DFT results

Within PBEsol+D3(BJ), ordered Cd0.8Hg0.2O(001) (I4/m) (film thickness 9.4 Å) (remark: doubtful: the average over energy may be far from the value at the Fermi level itself, and can even change the other way) is found to have a density of states within about 0.2 eV of the Fermi level of 0.326 states/eV per atom.
Within r2SCAN, ZnAgAu2(110) (P4/mmm) (film thickness 6.3 Å) (remark: doubtful) is found to have a density of states within about 0.2 eV of the Fermi level of 0.265 states/eV per atom.
Within PBEsol, the (11-20) surface of Ti4InGeN2 (P-6m2) (6.0 Å film) is found to have a density of states within about 0.2 eV of the Fermi level of 0.598 states/eV per atom.
InBaGe(11-20) (P3m1) (film thickness 11.4 Å) was studied in HSE06, where its density of states within about 0.2 eV of the Fermi level equals 0.305 states/eV per atom.
Co7Fe(11-20) (P-6m2) (film thickness 4.9 Å) was studied in HISS (remark: doubtful: the cells may differ in a second way, such as a distortion that only some of them made, so their differences needn't come from the stated change), where its density of states within about 0.2 eV of the Fermi level equals 0.134 states/eV per atom.
CuAl(010) (P2_1/m) (film thickness 6.0 Å) was studied in PBEsol, where its density of states within about 0.2 eV of the Fermi level equals 0.415 states/eV per atom.
Within optB88-vdW, Zn2IrTi(110) (F-43m) (film thickness 12.9 Å) (remark: doubtful: the cells may differ in a second way, such as a distortion that only some of them made, so their differences needn't come from the stated change) is found to have a density of states within about 0.2 eV of the Fermi level of 0.662 states/eV per atom.
Within HSE12s, CoWGe(10-10) (P-62m) (film thickness 5.2 Å) is found to have a density of states within about 0.2 eV of the Fermi level of 0.386 states/eV per atom, a spin polarisation near the Fermi level of 23.02 % and a largest spin moment on one atom of 2.039 μB.